PBEsol on HSE06 geometries gives Sc on Si's site in 3C-SiC (space group F-43m) (3C polytype, charge 0, spin 1/2, about C3v symmetry, nucleus: Si with 4 C at 1.88 to 1.89 Å, 3.3 Å from the atom with the most spin, mean of 3 alike) (remark: the isotropic part lacks core polarization) a ²⁹Si a_iso of 2.67 MHz and a ²⁹Si dipolar hyperfine coupling T (A∥ = a_iso + 2T) of -0.19 MHz.
HSE gives substitutional Ga paired with the Co interstitial (Ga_{Si}–Co_{i}) in Si (charge 0, spin 1, about C3v symmetry, nucleus: Si with 3 Si at 2.35 to 2.36 Å, 1 Ga at 2.45 Å and 1 Co at 2.72 Å, 2.72 Å from the atom with the most spin, mean of 3 alike) (remark: the isotropic part lacks core polarization) a ²⁹Si a_iso of -14.0 MHz and a ²⁹Si dipolar hyperfine coupling T (A∥ = a_iso + 2T) of -0.60 MHz.
PBEsol on HSE06 geometries predicts that Ni replacing Si (Ni_{Si}) in sinoite (Si2N2O) (charge +1, spin 5/2, about C1 symmetry, nucleus: Si with 1 O at 1.61 Å and 3 N at 1.71 to 1.75 Å, 3.04 Å from the atom with the most spin, mean of 2 alike) (remark: the isotropic part lacks core polarization) has a ²⁹Si a_iso of 2.23 MHz and a ²⁹Si dipolar hyperfine coupling T (A∥ = a_iso + 2T) of -0.37 MHz.
r2SCAN on HSE06 geometries predicts that Ge on Si's site next to Hf on Si's site in beta-Si3N4 (space group P63/m) (charge -1, spin 1/2, about C1 symmetry, nucleus: Si with 4 N at 1.65 to 1.75 Å, 3.06 Å from the atom with the most spin) (remark: this charge is never the stable one; the isotropic part lacks core polarization) has a ²⁹Si a_iso of -63.6 MHz and a ²⁹Si dipolar hyperfine coupling T (A∥ = a_iso + 2T) of -3.01 MHz.
PBEsol on HSE06 geometries predicts that C replacing O paired with Si replacing Hf (C_{O}–Si_{Hf}) in HfO2 (space group #29) (charge +1, spin 1/2, on the O site with 4 Hf at a mean 2.18 Å, about C1 symmetry, nucleus: Si with 3 O at 1.66 to 1.68 Å and 1 C at 1.85 Å, part of the defect, 1.85 Å from the atom with the most spin) (remark: the electron may be partly the host's own; the isotropic part lacks core polarization) has a ²⁹Si a_iso of 28.3 MHz and a ²⁹Si dipolar hyperfine coupling T (A∥ = a_iso + 2T) of -2.91 MHz.
r2SCAN on HSE06 geometries predicts that N replacing O paired with P replacing Si (N_{O}–P_{Si}) in hafnon (HfSiO4) (charge +1, spin 1/2, about Cs symmetry, nucleus: Si with 4 O at 1.62 to 1.63 Å, 4.05 Å from the atom with the most spin) (remark: the isotropic part lacks core polarization) has a ²⁹Si a_iso of 1.27 MHz and a ²⁹Si dipolar hyperfine coupling T (A∥ = a_iso + 2T) of -0.18 MHz.
DD-PBE0 on HSE06 geometries predicts that Tc replacing Si (Tc_{Si}) in low quartz (SiO2) (charge -1, spin 2, about C2 symmetry, nucleus: Si with 4 O at 1.57 to 1.63 Å, 3.29 Å from the atom with the most spin, mean of 2 alike) (remark: the isotropic part lacks core polarization) has a ²⁹Si a_iso of -7.70 MHz and a ²⁹Si dipolar hyperfine coupling T (A∥ = a_iso + 2T) of -0.73 MHz.
r2SCAN on HSE06 geometries gives a Zr vacancy defect (Vac_{Zr}) in zircon-type ZrSiO4 (charge -1, spin 1/2, about C1 symmetry, nucleus: Si with 4 O at 1.58 to 1.66 Å, 3.25 Å from the atom with the most spin) (remark: this charge is never the stable one; the state is in doubt; the isotropic part lacks core polarization) a ²⁹Si a_iso of 2.02 MHz and a ²⁹Si dipolar hyperfine coupling T (A∥ = a_iso + 2T) of -0.31 MHz.